When the reaction SiCl2(g) → SiCl2* (addition to dangling bonds; the Si atom bridges the two sites) at the two atoms of one dimer (bare Si and bare Si) on H/Si(001)-(2×1), H-covered everywhere but the reaction site (2.36 nm² slab cell) is calculated with HSE06-D3(BJ)//r²SCAN+rVV10 with a CCSD(T) cluster correction (remark: not checked against measurements; one of the step's bonds has already formed), the adsorption energy prior to reaction, negative for binding is -2.04 eV.
When the reaction Ga-O-H* + HfCl4 → Ga-O-HfCl3* + HCl (next cycle's ligand exchange; following O-H* + GaMe3 → O-GaMe2* + CH4 and then O-GaMe2* + H2O → O-GaMe(OH)* + CH4 and then O-GaMe(OH)* + H2O → O-Ga(OH)2* + CH4; the grafted Ga is bonded to one O and one OH of the surface) on α-cristobalite SiO2(101) with 4.9 single silanols per nm² (1.63 nm² cell) is calculated with rev-vdW-DF2//r²SCAN+rVV10 (remark: not checked against measurements), the adsorption energy prior to reaction, negative for binding is -1.49 eV, the ΔE<sub>rxn</sub> from the separated reactants to the separated products is -0.29 eV, the energy of the separated products relative to the separated reactants, at the best site found is -0.34 eV, the reaction energy excluding product desorption (separated reactants to adsorbed products) is -0.54 eV and the energy cost of desorbing the gaseous product from the surface is 0.25 eV.